[r²SCAN+rVV10] β-Si₃N₄(0001) with 6.0 NH₂/nm² and 6.0 NH/nm², band of the bend of NH bonded to two Si (the highest in wavenumber of 3 such; one mode per cell) at the reacting site after the step N-H* + SiMe2(NMe2)2 → N-SiMe2(NMe2)* + HNMe2, slab model with a cell area of 1.5 nm² (remark: not checked against measurements; the product may have lower forms): out-of-plane IR intensity per cell = 99 km/mol
[DFT (PBEsol)] Si(110) with adsorbed H covering the rest of the surface, band of the umbrella of SiH3 bonded to Si (one mode per cell) at the reacting site after the step SiH4(g) → SiH3* + H* (at two bonded surface atoms (bare Si and bare Si)), slab model with a cell area of 1.3 nm² (remark: not checked against measurements; the product may have lower forms; rough, from few k-points): per-cell infrared absorption intensity summed over x and y in the surface plane = 150 km/mol
[DFT (PBEsol)] amorphous SiO2 with 4.1 OH per nm², band of the O-H stretch of OH bonded to Si (one mode per cell) at the reacting site after the step O-H* + (O)2HfCl2* → (O)3HfCl* + HCl (earlier: HfCl4 binds at O-H and loses Cl as HCl, then the grafted group loses Cl as HCl to another O-H), 1.5 nm² cell (remark: not checked against measurements; one small patch, and a learned potential made the glass; the product may have lower forms): out-of-plane IR intensity per cell = 42 km/mol